Computed values

formula; symmetry; theory; result; expt.
Ga3AlN2Sb2; R3m; r2SCAN; "density 5.490 g/cm³; mean distance to the nearest neighbour 2.133 Å; lattice constant a 3.703 Å; lattice constant c 38.78 Å; mean distance from the Sb site to its 4 nearest neighbours 2.594 Å"; -
ordered Al0.5In0.5Ni; P63/mmc; r2SCAN; "density 7.610 g/cm³; mean distance to the nearest neighbour 2.481 Å; lattice constant a 4.053 Å; lattice constant c 7.952 Å; mean distance from the Al site to its 6 nearest neighbours 2.428 Å"; -
KRb2InCl6; R-3; r2SCAN; "density 2.812 g/cm³; mean distance to the nearest neighbour 2.739 Å; lattice constant a 7.836 Å; lattice constant c 17.90 Å; mean distance from the Rb site to its 9 nearest neighbours 3.638 Å"; -
TaNiSb; P63/mmc; r2SCAN; "density 12.38 g/cm³; mean distance to the nearest neighbour 2.654 Å; lattice constant a 4.467 Å; lattice constant c 5.609 Å; mean distance from the Ta site to its 14 nearest neighbours 2.917 Å"; -
In2SbAlAs4; R3m; r2SCAN; "density 5.021 g/cm³; mean distance to the nearest neighbour 2.594 Å; lattice constant a 4.496 Å; lattice constant c 38.44 Å; mean distance from the Sb site to its 4 nearest neighbours 2.614 Å"; -
Ag2HfI6; R-3; r2SCAN+D3(BJ); "density 6.063 g/cm³; mean distance to the nearest neighbour 2.891 Å; lattice constant a 7.337 Å; mean distance from the Ag site to its 6 nearest neighbours 3.038 Å"; -
Cu2Lu2STe3; C2; r2SCAN; "density 7.426 g/cm³; mean distance to the nearest neighbour 2.498 Å; lattice constant a 13.99 Å; lattice constant b 4.524 Å; lattice constant c 6.581 Å; β of the conventional cell 106.7 °"; -
TiMoGe2Si2; Amm2; r2SCAN; "density 6.572 g/cm³; mean distance to the nearest neighbour 2.663 Å; lattice constant a 4.618 Å; lattice constant b 4.646 Å; lattice constant c 8.131 Å; mean distance from the Ti site to its 10 nearest neighbours 2.683 Å"; -
beta-molybdenum disilicide; -; r2SCAN; "density 6.322 g/cm³; mean distance to the nearest neighbour 2.556 Å; lattice constant a 4.587 Å; lattice constant c 6.579 Å; mean distance from the Mo site to its 10 nearest neighbours 2.616 Å"; density = 6.32 g/cm³ (β, CrSi2 type), a = 4.613 Å (C40)
Cs2Ag2TiSe4; C222; r2SCAN; "density 5.006 g/cm³; mean distance to the nearest neighbour 2.750 Å; lattice constant a 6.273 Å; lattice constant b 14.33 Å; lattice constant c 6.239 Å; mean distance from the Cs site to its 18 nearest neighbours 4.079 Å"; -
CsRb2Ir3Te6; Cm; HSE06; "density 7.642 g/cm³; mean distance to the nearest neighbour 2.924 Å; lattice constant a 7.130 Å; lattice constant b 12.35 Å; lattice constant c 8.465 Å; β of the conventional cell 106.3 °"; -
La2NiCu; Amm2; r2SCAN; "density 6.894 g/cm³; mean distance to the nearest neighbour 2.791 Å; lattice constant a 4.480 Å; lattice constant b 3.861 Å; lattice constant c 11.14 Å; mean distance from the Ni site to its 9 nearest neighbours 2.977 Å"; -
copper aluminum disulfide (CuAlS2); P3m1; HSE06; "density 3.871 g/cm³; mean distance to the nearest neighbour 2.309 Å; lattice constant a 3.503 Å; lattice constant c 6.242 Å; mean distance from the Cu site to its 4 nearest neighbours 2.380 Å"; CuAlS2 (chalcopyrite, I-42d): density = 3.47 g/cm³
TiIrRhPt; Pmmm; r2SCAN; "density 15.56 g/cm³; mean distance to the nearest neighbour 2.712 Å; mean distance from Pt to its 12 nearest neighbours 2.728 Å; mean distance from Rh to its 12 nearest neighbours 2.728 Å"; -
Na3InI5Cl; P1; r2SCAN; "density 3.943 g/cm³; mean distance to the nearest neighbour 2.836 Å; lattice constant a 7.747 Å; lattice constant b 7.846 Å; lattice constant c 7.968 Å; mean distance from Cl to its 4 nearest neighbours 2.772 Å"; -
MgY2SnN4; I-42m; r2SCAN; "density 4.836 g/cm³; mean distance to the nearest neighbour 2.146 Å; lattice constant a 5.120 Å; lattice constant c 9.873 Å; mean distance from the Y site to its 4 nearest neighbours 2.245 Å"; -